- Ag2S (Ama2): DFT-r2SCAN energy spacing of the two uppermost valence bands 0.00 eV